1. isolated Cd atom on substrate-free 1H-MoSe<sub>2</sub> single layer with a through-thickness Se divacancy, one Se atom missing from each face at the same lateral site: rev-vdW-DF2 on r²SCAN+rVV10 geometries (remark: not checked against measurements; assumes that the spin changes freely) barrier to pass through the sheet from where it lands 2.18 eV
2. adlayer of vtms on Al/Cu-terminated θ-CuAl2(101), 1.88 nm² cell, vtms: vinyltrimethylsilane, SiC5H12: rev-vdW-DF2 (remark: not checked against measurements; the surface itself rearranges) mean adsorption energy per adsorbate (negative if bound) (3.2 per nm²) -0.61 eV
3. amorphous ternary oxide containing indium and gallium in a mole ratio of 1 to 2, In atom (bonded to 6 O; to 5 O without the defect; 2.28 Å from the defect) at an O vacancy holding two H (charge +2; as one H on metal and a hydroxyl; the missing O was bonded to 2 In and 1 Ga; nearest metals Ga at 1.9 Å, In at 2.3 Å, In at 2.4 Å, In at 3.4 Å and Ga at 3.5 Å): LAK on r²SCAN geometries (remark: such values missed their lab check, which had only other elements; a learned potential made the glass; includes a lasting rearrangement of the glass) quadrupole coupling C_Q of ¹¹⁵In -279 MHz
4. reaction H2* → 2 H* on Si-terminated TaSi2(10-12) precovered with 15.7 H per nm², cell cross-section 1.53 nm^2: optB88-vdW//rev-vdW-DF2 (remark: the same calculation in rev-vdW-DF2 missed its lab check on clean surfaces' barriers; the layer has a lower arrangement that the search missed; the surface itself rearranges; counts from the reactant's rearranged layer; the search may have missed a lower arrangement of the layer; DFT didn't follow the whole path; the clean surface's value is doubtful) energy of the transition state less that on the clean surface, both relative to the gas 0.46 eV
5. oxygen interstitial close to the amorphous HfO<sub>2</sub>/amorphous InGa<sub>3</sub>Zn<sub>2</sub>O<sub>8</sub> interface, 0.7 Å deep in the amorphous HfO<sub>2</sub> measured from interface #1, number of bonds: 1 to O for charge +2 e, 2 to Hf and 2 to Zn for charge -2 e: hybrid DFT (HSE06) (remark: one site in one model; includes a wider rearrangement of the stack; not converged with the cell's size; this method missed its lab check) transition level above valence band of amorphous InGa3Zn2O8 (0/-2) 1.95 eV, transition level below conduction band of amorphous InGa3Zn2O8 (0/-2) 0.91 eV, transition level above valence band of amorphous HfO2 (0/-2) 1.39 eV, transition level below conduction band of amorphous HfO2 (0/-2) 4.16 eV
6. amorphous mixed oxide of indium, gallium and zinc in the atomic proportions 10:1:1, O atom (bonded to 4 In at 2.07 to 2.33 Å), undefected host, quenched structure no. 6: HSE06 on r²SCAN geometries (remark: such values missed their lab check; a learned potential made the glass) quadrupole coupling C_Q of ¹⁷O 1.76 MHz
7. one adsorbed Ti atom on a (110)-oriented Cu substrate compressed by 3% along both in-plane directions: r²SCAN+rVV10 (remark: not checked against measurements; the adatom is metastable, as it's lower once it enters or rearranges the surface) hopping diffusion barrier in the easiest direction 0.180 eV, hopping diffusion barrier in the second easiest direction 1.423 eV, barrier for exchange with a surface atom 0.190 eV
8. zinc-blende ZnSe in F-43m, vacancy on Zn's site, charge -2, no free-carrier scattering, 1e20 defects/cm³: r²SCAN + T-matrix and Boltzmann transport (remark: this method missed its lab check on dopants that give free carriers; the defect's scattering is probably a little low; a lower structure may have been missed; this charge state may not be the stable one) lattice thermal conductivity at 300 K (free paths limited by boundaries to 20 nm) 3.16 W/(m K), lattice thermal conductivity at 300 K (free paths limited by boundaries to 100 nm) 5.41 W/(m K), lattice thermal conductivity at 300 K (free paths limited by boundaries to 1000 nm) 8.49 W/(m K)
9. amorphous-phase GeSe, reaction Ge-Se + H2 → Ge-H + H-Se of one molecule with one Ge-Se bond, cleavage of one 2.53 Å bond selected for a low-lying TS, attacked Ge coordinated to 2 Se and 1 Ge, departing Se to 2 Ge, bond angle 99° at that Se: r²SCAN+rVV10 (remark: a learned potential made the glass) zero-point correction to the energy of the molecule beside the bond before it reacts (relative to the free gas and the empty glass) 0.09 eV, zero-point correction to the reaction energy (from the free gas and the empty glass) 0.11 eV
10. amorphous Al2O3 on amorphous In3GaZn2O8, Ga atom (bonded to 3 O at 1.83 to 1.90 Å and 1 N at 1.91 Å; bonded to the added N; 0.4 Å into the amorphous In3GaZn2O8 from the interface) at an O vacancy with added NH (charge 0; 1.1 Å into the amorphous In3GaZn2O8 from the interface) in a stack: hybrid DFT (HSE06) (remark: one small model of the interface) intrinsic-atomic-orbital (IAO) charge of Ga (ground state) 1.04 e
11. hexagonal La<sub>2</sub>O<sub>3</sub> in P-3m1, Al–Zr defect pair (Al<sub>La</sub>–Zr<sub>La</sub>), charge -1, C1 symmetry, local vibrational mode: the 3rd highest of 4 found about its light atoms, mostly of atoms other than the defect's Al: RPBE at r²SCAN's lattice (remark: its lab check passed, but had no case like this) harmonic wavenumber 641 cm-1
12. gas-phase reaction Mo(CO)5 + SiH(OSiH3)3 → MoH(Si(OSiH3)3)(CO)5, second reactant: a molecular model of a hydride; surface modeled: silica: transition-state theory with Eckart tunneling on PBE0-D3(BJ)//ωB97X-D3(BJ) (remark: not checked against measurements; in ωB97M-V at 300 °C it's limited by collisions, so only an upper bound; a lower saddle may exist; part of the path wasn't followed, so the barrier may be higher; overstated, as the saddle lies below the reactants) log10 of the rate constant in cm³ molecule⁻¹ s⁻¹ (100 °C, high-pressure limit) -9.7, log10 of the rate constant in cm³ molecule⁻¹ s⁻¹ (200 °C, high-pressure limit) -9.6, log10 of the rate constant in cm³ molecule⁻¹ s⁻¹ (300 °C, high-pressure limit) -9.6, log10 of the rate constant in cm³ molecule⁻¹ s⁻¹ (400 °C, high-pressure limit) -9.9
13. monoclinic HfO2 in P21/c, Ti on Hf's site next to interstitial N, net spin 1 μB at charge -2 and 0 μB at charge -3, in a metastable form at charge -2: HISS (remark: one charge is never the lowest (negative U); the same atoms are lower as another defect; the host also self-traps holes; such values missed their lab check) vertical emission energy if radiative (hole capture at charge -3) 1.48 eV, vertical photoionization energy (hole release from charge -2) 5.23 eV
14. 2H-AlN, Ni substitutional on Al (Ni<sub>Al</sub>), charge -2, spin 1/2, about Cs symmetry, nucleus: Al with 4 N at 1.83 to 1.91 Å, 3.1 Å from the atom with the most spin, mean of 2 alike: PBEsol on HSE06 geometries quadrupole coupling eQVzz/h of ²⁷Al -5.11 MHz, net spin on the atom (in its Voronoi cell) 0.005 electrons
15. amorphous ternary oxide containing indium and gallium in a mole ratio of 3 to 1, O atom (bonded to 4 In; 3.12 Å from the defect) at interstitial H (charge +1; as a hydroxyl; nearest metals Ga at 2.5 Å, In at 2.5 Å, In at 2.6 Å, In at 2.6 Å and In at 3.1 Å): LAK on r²SCAN geometries (remark: such values missed their lab check; a learned potential made the glass) quadrupole coupling C_Q of ¹⁷O -2.61 MHz
16. Cu-for-Al substitution at the NiAl(110)‖bilayer-graphene coincidence interface, ground-state site, one solute per 1.04 nm², 9:20 surface-cell ratio, relative rotation 30°, graphene under 0.8% and -1.2% strain: r²SCAN+rVV10 (remark: an idealized interface, with no sites tried inside the graphene) shortest Cu-Ni distance from the solute 2.42 Å, shortest Cu-Al distance from the solute 2.78 Å, Bader charge of the Cu solute -0.10 e, Voronoi volume of the Cu solute 11.5 Å³
17. Si<sub>3</sub>N<sub>4</sub>(0001) (β phase) covered by NH<sub>2</sub> at 6.0 per nm² and NH at 6.0 per nm², etch step (*N)2(*NH)SiF + HF(g) + HF(g) → (*N)2SiF2···*NH2 + HF(g) (HF adding across the Si-N back bond (to *NH), with a second HF as the proton's relay), 1.50 nm^2 surface supercell: HSE06-D3(BJ)//r²SCAN+rVV10 (remark: not checked against measurements; a proton is already shared or passed in the adsorbed state) co-adsorption energy of both molecules before reaction (negative if bound) -1.58 eV
18. OH-terminated amorphous Al<sub>2</sub>O<sub>3</sub> (7.2 OH nm⁻²), C atom (bonded to 3 H and C; one of 6 alike) of intact adsorbed Mo(NtBu)2(NMe2)2, adsorbed at a surface density of 0.45 × 10¹⁴ per cm²: PBEsol ΔSCF on r²SCAN+rVV10 geometries (remark: its lab check passed, but had no case like this; one small patch, and a learned potential made the glass; the surface is metastable, as it has a lower form; at best metastable, as a reacted form is lower; a bond of the surface opens) core-level C 1s binding energy (from the vacuum level of the adsorbate-free surface, calibrated to one measured line) 290.21 eV
19. an extra C atom in amorphous Ti47N33O20, in one cell, at the highest saddle of the easiest endless path, with nearby atoms N 1.38, Ti 1.97, Ti 1.98, Ti 2.02 Å away, without zero-point energy: DFT (r2SCAN) (remark: not checked against measurements; a most stable site has a host atom moved to another place, and a lower one may have been missed; an unconverged hop may be higher; for H in metallic glasses such barriers are mostly above the measured ones; a learned potential made the glass) activation energy of diffusion 4.50 eV
20. amorphous ternary oxide containing gallium and zinc in a mole ratio of 5 to 1, O atom (bonded to 3 Ga and 1 Zn; 3.19 Å from the defect) at interstitial H (charge -1; as H on metal; nearest metals Ga at 1.6 Å, Ga at 2.3 Å, Ga at 2.6 Å, Ga at 3.0 Å and Ga at 3.2 Å): HSE06 on r²SCAN geometries (remark: such values missed their lab check; a learned potential made the glass; usually not the lowest form at this charge) quadrupole coupling C_Q of ¹⁷O -1.90 MHz
21. monoclinic ZrO<sub>2</sub>, La–vacancy defect pair (La<sub>Zr</sub>–V<sub>O</sub>), charge +2, spin 1/2, on the O site with 3 Zr at a mean 2.09 Å, about C1 symmetry, nucleus: La with 7 O at 2.24 to 3.00 Å, part of the defect, 3.29 Å from the atom with the most spin: r²SCAN on HSE06 geometries net spin on the atom (in its Voronoi cell) -0.004 electrons
22. bare 4H-SiC(11-20), C atom (in CH3O; bonded to 3 H and O) of reacted MeOH (split into CH3O (on Si) and H (on C)), adsorbed at a surface density of 0.93 × 10¹⁴ per cm²: r²SCAN ΔSCF on r²SCAN+rVV10 geometries (remark: not checked against measurements; other products may be lower) core-level C 1s binding-energy shift (relative to C bonded to 3 H and O in gaseous MeOH) -1.42 eV, initial-state part of the C 1s shift (relative to C bonded to 3 H and O in gaseous MeOH) 0.47 eV, final-state (screening) part of the C 1s shift (relative to C bonded to 3 H and O in gaseous MeOH) -1.89 eV
23. InP in F-43m, Ge on In's site at the In core of the perfect 60° dislocation, Burgers vector 1/2⟨110⟩, line along ⟨110⟩, glide plane (111), core structure: glide set, with a 5/7 ring and a single period, one defect per 16.7 Å of line: DFT (r2SCAN) (remark: not checked against measurements; includes the potential of a charged line, which depends on the cell) transition level above the bulk valence band (+1/-1, at the core) 0.58 eV
24. vacant N site near the boundary between SiO<sub>2</sub> and GaN(1-100), depth 4.4 Å in GaN from interface 1, 4 Ga nearest neighbours: DFT (r2SCAN) (remark: one site in one model; the same calculation in HSE06 missed its lab check) effective correlation energy U (charge +2) 0.00 eV, effective correlation energy U (charge +1) 2.42 eV, effective correlation energy U (charge 0) 0.23 eV